Calculated properties

Crystal; Symmetry; System; expt.; Functional; Result
SrTiGeO5; C2/c; -; -; DFT (r2SCAN); "ρ 4.69 g/cc; energy of cohesion 5.93 eV per atom"
CsBa2CaF7; P4/mbm; -; -; DFT (r2SCAN); "ρ 4.80 g/cc; decomposition energy ΔE_d (compound minus competing phases) 110 meV/atom; energy of cohesion 5.05 eV per atom"
rubidium silver rhodium chloride Rb2AgRhCl6; Fm-3m; -; -; DFT (r2SCAN); "ρ 3.89 g/cc; decomposition energy ΔE_d (compound minus competing phases) -19 meV/atom; energy of cohesion 3.18 eV per atom"
magnesium nickel hydride Mg2NiH4; Fd-3m; non-spin-polarized; Mg2NiH4 (C2/c): density = 2.72 g/cm³; DFT (r2SCAN); "ρ 2.89 g/cc; energy of cohesion 2.43 eV per atom; total density of states (TDOS) at E_F 0.26 per eV per atom"
cesium lead manganese sulfide Cs4PbMnS4; I-4; -; -; DFT-PBE; "ρ 4.32 g/cc; decomposition energy ΔE_d (compound minus competing phases) 99 meV/atom; energy of cohesion 3.02 eV per atom"
lithium mercury chloride LiHgCl3; I-4m2; -; -; r2SCAN+rVV10; "ρ 4.39 g/cc; decomposition energy ΔE_d (compound minus competing phases) 50 meV/atom; energy of cohesion 2.57 eV per atom"
yttrium manganese boride YMnB4; Pbam; -; -; DFT (r2SCAN); "ρ 5.32 g/cc; decomposition energy ΔE_d (compound minus competing phases) -59 meV/atom; energy of cohesion 6.00 eV per atom; total density of states (TDOS) at E_F 0.26 per eV per atom"
intermetallic ScPtAl2; Cmcm; -; -; DFT (r2SCAN); "ρ 7.06 g/cc; decomposition energy ΔE_d (compound minus competing phases) -22 meV/atom; energy of cohesion 5.27 eV per atom; total density of states (TDOS) at E_F 0.37 per eV per atom"